Meep, on r²SCAN+rVV10 gives B6VW2 [R-3m, No. 166] a WGP extinction ratio at 248 nm of 41.2 dB and a wire-grid transmittance T at λ = 248 nm of 42 %. DFT-r2SCAN predicts that the (001) Cs2SSe2 surface [Pmn2_1, No. 31] has an E_surf of 0.15 J/m². r²SCAN's bands fitted to HSE06's (with spin-orbit coupling) predicts that As3PSn2 [Pbam, No. 55] has a HSE06 band gap of the underlying bands, including spin–orbit coupling of 1.05 eV. r²SCAN+U gives BaCoO8S2 [C2/m, No. 12] a min ω_opt(Γ) of 53 cm⁻¹. r²SCAN+rVV10 predicts that BiCs2ITe2 [P-3m1, No. 164] has an E_f of -1.05 eV atom⁻¹. r²SCAN+U gives Ni4VO5 [I4/m] (temperature: 300) a 4-phonon to total scattering rate ratio τ_4ph⁻¹/τ_tot⁻¹ for heat-carrying modes (phonon BTE, r2SCAN+U, 300 K) of 4.8 %, a phonon mean free path at 50% cumulative lattice thermal conductivity at 300 K (BTE, r2SCAN+U) of 84.3 nm and a relative increase in r²SCAN+U κph at T = 300 K with isotope scattering switched off of 2.1 %. derived from Eliashberg theory (on r²SCAN's linear response, with PBEsol's spin-orbit correction) predicts that MoTcW2 [Fm-3m, No. 225] (spin-orbit: if heavy) has a depairing current density Jd of the defect-free crystal of 107 MA/cm². DFT-HSE06 gives Ba4Hf7O24PtRa4 [P3m1, No. 156] a computed electronic band gap of 4.25 eV. r²SCAN+DMFT at 600 K predicts that Cu3NaO4 [Pm-3n, No. 223] (double counting: following, bands: r2scan, kelvin: 600) has a relative change in ρ at one-tenth of the assumed scattering rate of 43 % and an electronic thermal conductivity κe in the paramagnetic state at 600 K from DMFT of 8.2 W/m-K. DFT-r2SCAN predicts that CN3Zr4 [P-3m1, No. 164] has an E_f of -1.59 eV atom⁻¹. a learned potential, on a structure that the potential relaxed and DFT didn't predicts that HgIn2S2 [P-3m1, No. 164] has a volume after relaxation with a machine-learning interatomic potential instead of DFT of 27.12 Å³ per atom, a MLFF formation energy E_form of the MLFF-optimised structure without DFT re-optimisation of -0.456 eV atom⁻¹ and a machine-learned force field energy above the hull of competing phases (MLFF-optimised geometry, not optimised by DFT) of 96 meV/atom. AMSET without the carriers' screening of phonons (r²SCAN's bands fitted to HSE06's, with spin-orbit coupling) predicts that Au3InO6 [C2/m, No. 12] has an n-type carrier mobility at 900 K computed with AMSET of 5 cm²/(V s), an n-type PF_max at 900 K calculated with AMSET of 8.5 μW/(cm K²), an n-type Seebeck coefficient S (10¹⁹ cm⁻³, 900 K, AMSET) of -481 uV/K, a ZT at optimal n-type doping (T = 900 K, assumed κL) of 0.55, an electron drift mobility along the second-best axis at T = 900 K from AMSET of 7 cm²/(V s) and a 1/τ_POP (electrons, pure crystal, 900 K) of 379.4 per ps. DFT-r2SCAN gives N8TaZr7 [P-6m2, No. 187] a Fermi-surface variation of the superconducting energy gap Δ calculated with r2SCAN of 38 %, a r2SCAN superconducting coherence length in the clean limit of 97 nm, a London magnetic penetration depth of the defect-free crystal from r2SCAN of 101 nm, a r2SCAN-calculated λ × mean-squared phonon energy of 941 meV² and a logarithmic moment ω_log of the Eliashberg spectral function at the r2SCAN level of 31.9 meV. DFT-r2SCAN predicts that BaCeO3 [R-3, No. 148] has a K0 of 88 GPa. DFT-r2SCAN gives Sc3ZnH4 [P4/mmm] a magnetic moment per atom of 0.00 μ_B/atom. DFT-HSE06 predicts that Cs3F16O2P3 [P-1, No. 2] has a computed electronic band gap of 6.56 eV.